Calculated properties

crystal, system, functional, remark, substrate workfunction (WF) before SAM deposition [eV]
Al(111) (clean surface), "ordered monolayer of the thiol C4H10S (R-SH → RS* + ½ H2, R = butyl), molecules packed at 4.84 per nm², 1 to a cell", rev-vdW-DF2, not checked against measurements, 4.29
uncoated θ-TaN(0001) whose outermost layer is Ta, "ordered monolayer of the phosphonic acid C18H39O3P (R-PO(OH)2 → RPO3H* + ½ H2, R = octadecyl), molecules packed at 3.36 per nm², 1 to a cell", rev-vdW-DF2, not checked against measurements, 5.28
Cu(110) (clean surface), "ordered monolayer of the phosphonic acid C10H6F17O3P (R-PO(OH)2 → RPO3H* + ½ H2, R = 1H,1H,2H,2H-perfluorodecyl), molecules packed at 2.79 per nm², 1 to a cell", BEEF-vdW on rev-vdW-DF2 geometries, not checked against measurements, 4.65
Ta(110) (clean surface), "ordered monolayer of the carboxylic acid C7H5F9O2 (R-COOH → RCOO* + ½ H2, R = 1H,1H,2H,2H-perfluorohexyl), molecules packed at 3.26 per nm², 1 to a cell", r²SCAN+rVV10 on rev-vdW-DF2 geometries, not checked against measurements, 5.00
bare Ir(111), "ordered monolayer of the phosphonic acid C18H39O3P (R-PO(OH)2 → RPO3* + H2, R = octadecyl), 5.24 molecules per nm², 1 per cell", r²SCAN+rVV10 on rev-vdW-DF2 geometries, not checked against measurements, 5.64
Ni(111) (clean surface), "ordered monolayer of C6H6O (R-OH → RO* + ½ H2, R = phenyl), molecules packed at 3.85 per nm², 2 to a cell", rev-vdW-DF2, not checked against measurements, 5.36
bare Ag(111), "ordered monolayer of the thiol C7H8S (R-SH → RS* + ½ H2, R = benzyl), 3.97 molecules per nm², 2 per cell", rev-vdW-DF2, not checked against measurements, 4.80